| crystal | space group | system | functional | result |
|---|---|---|---|---|
| skutterudite NiSb3(100) surface | - | - | BEEF-vdW, on RPBE's structures | adsorption energy of C by BEEF-vdW 3.46 eV; adsorption energy of CH3 by BEEF-vdW 0.52 eV; adsorption energy of C less that of CH3 by BEEF-vdW 2.94 eV |
| TiRhZn | P-3m1 | (0001) surface | BEEF-vdW, on RPBE's structures | adsorption energy of C by BEEF-vdW 2.08 eV; adsorption energy of CH3 by BEEF-vdW 0.52 eV; adsorption energy of C less that of CH3 by BEEF-vdW 1.56 eV |
| CuRhLa(210) surface | Pnma | slab: large | BEEF-vdW, on RPBE's structures | adsorption energy of C by BEEF-vdW 2.61 eV |
| Heusler Ga2RhLi(111) surface | - | slab: large | BEEF-vdW, on RPBE's structures | adsorption energy of C by BEEF-vdW 3.369 eV; adsorption energy of CH3 by BEEF-vdW 0.51 eV; adsorption energy of C less that of CH3 by BEEF-vdW 2.86 eV |
| HfZr2Ni4Sb4 | I-42m | (110) surface, slab: large | BEEF-vdW, on RPBE's structures | adsorption energy of C by BEEF-vdW 2.04 eV |
| CaNiSi | Pnma | (101) surface, slab: large | BEEF-vdW, on RPBE's structures | adsorption energy of C by BEEF-vdW 2.33 eV; adsorption energy of O by BEEF-vdW -1.97 eV; adsorption energy of C less that of O by BEEF-vdW 4.30 eV |